First-principles data

Q: What does B3LYP-D4/C-PCM with no outer waters give for the neutral complex [Si(C6H5O3)(OH)3] in water (tetrahedral, singlet, ligand bound by 1 phenolic O; ligand, in any protonation state: maltolate)?
A: The bond length from Si to the ligand's phenolic O is 1.663 Å and the bond length from Si to hydroxide is 1.634 Å.

Q: What does B3LYP-D4/C-PCM with no outer waters give for the neutral complex [Si(C6H5O)(OH)3] in water (tetrahedral, singlet, ligand bound by 1 phenolic O; ligand, in any protonation state: phenolate)?
A: The bond length from Si to the ligand's phenolic O is 1.641 Å and the bond length from Si to hydroxide is 1.630 Å.

Task: estimate the B3LYP-D4/C-PCM with no outer waters result for aqueous [Si(C6H5O3)(OH)4]⁻ (trigonal bipyramidal, singlet, ligand bound by 1 phenolic O; ligand, in any protonation state: maltolate).
Answer: bond length from Si to the ligand's phenolic O 1.832 Å, shortest bond length from Si to hydroxide 1.680 Å and longest bond length from Si to hydroxide 1.768 Å